DFT results

Crystal & Symmetry & Method & Result \\
\hline
ScNi2In2 & P-3m1 & DFT (r2SCAN) & Im ε_inter at ħω = 3 eV 16; Im ε_inter at ħω = 5 eV 8.6 \\
Mg3AgAu2 & P-3m1 & DFT (r2SCAN) & Im ε_inter at ħω = 0.5 eV 50; Im ε_inter at ħω = 0.75 eV 25; Im ε_inter at ħω = 1 eV 23; Im ε_inter at ħω = 1.25 eV 25; Im ε_inter at ħω = 1.5 eV 24; Im ε_inter at ħω = 2 eV 16 \\
LaAg2Au2 & I4/mmm & DFT (r2SCAN) & Im ε_inter at ħω = 3 eV 6.0; Im ε_inter at ħω = 5 eV 7.4 \\
MgRuZn4 & Immm & DFT (r2SCAN) & Im ε_inter at ħω = 3 eV 20; Im ε_inter at ħω = 5 eV 10 \\
L12 Fe3Ga & - & DFT (r2SCAN) & Im ε_inter at ħω = 3 eV 14; Im ε_inter at ħω = 5 eV 6.6 \\
Sr2NiPd4Ga3 & P-4m2 & DFT (r2SCAN) & Im ε_inter at ħω = 3 eV 8.1; Im ε_inter at ħω = 5 eV 4.1 \\
AgAuIn2 & Amm2 & DFT (r2SCAN) & Im ε_inter at ħω = 3 eV 6.1; Im ε_inter at ħω = 5 eV 3.0 \\
Sr2PdCuAl4 & Amm2 & DFT (r2SCAN) & Im ε_inter at ħω = 3 eV 11; Im ε_inter at ħω = 5 eV 4.2 \\